First-principles data

According to SevenNet-0 (machine-learned potential), scandium orthoniobate (ScNbO4) in P-4m2, #115 has a cell volume per atom of 11 Å³ per atom.
At the SevenNet-l3i5 (machine-learned potential) level, MoCo5 in Cmmm shows a cell volume per atom of 11 Å³ per atom.